| crystal | case | method | remark | result |
|---|---|---|---|---|
| amorphous In-Ga-Zn oxide (In:Ga:Zn = 4:1:1) | In atom (bonded to 5 O; 2.65 Å from the defect) at an O vacancy (charge 0; the missing O was bonded to 4 In; nearest metals In at 2.0 Å, In at 2.1 Å, In at 2.5 Å, In at 2.7 Å and Ga at 3.4 Å) | r2SCAN | not checked against measurements; a learned potential made the glass; with the core hole its sign may differ | In 1s XPS binding energy shift (initial-state approximation) referenced to the mean of all In sites in the defect-free film 0.07 eV; initial-state In 1s core-level binding energy shift relative to the same atom in the defect-free structure 0.27 eV |
| monoclinic zirconia | defect pair of an oxygen-site vacancy and lanthanum on the zirconium site (VO–LaZr), charge +2, spin 1/2, on the O site with 3 Zr at a mean 2.09 Å, about C1 symmetry, nucleus: O with 3 Zr at 2.15 to 2.62 Å and 1 O at 2.43 Å, with the most spin | PBEsol on HSE06 geometries | - | a_iso(¹⁷O) -24.1 MHz; axial component of the ¹⁷O hyperfine tensor, (A∥ − A_iso)/2 -80.6 MHz; electric quadrupole interaction constant eQV_zz/h of O-17 -7.42 MHz; atomic spin population (Voronoi partitioning) 0.544 electrons |